r2SCAN on HSE06 geometries gives Si incorporated on the Ge sublattice paired with N incorporated on the O sublattice in rutile germanium(IV) oxide (charge 0, spin 1/2, about C2v symmetry, nucleus: O with 3 Ge at 1.87 to 1.92 Å, 2.72 Å from the atom with the most spin, mean of 4 alike) a quadrupole coupling eQVzz/h of ¹⁷O of 7.66 MHz and a net spin on the atom (in its Voronoi cell) of 0.018 electrons. r2SCAN gives an O atom (bonded to 2 In and 1 Zn; 2.59 Å from the defect) at an O vacancy holding one H (charge -1; as H on metal; the missing O was bonded to 3 In and 1 Zn; nearest metals In at 2.2 Å, In at 2.2 Å, Zn at 2.3 Å, In at 2.3 Å and In at 3.1 Å) in a-InZnO (In:Zn = 1:2) (remark: such values missed their lab check; a learned potential made the glass; it may ionize in a larger cell; metals trap two of the electrons, and in HSE06 such forms are almost never as stable as charge +1) a quadrupole coupling C_Q of ¹⁷O of 4.89 MHz and a field-gradient asymmetry η of 0.40.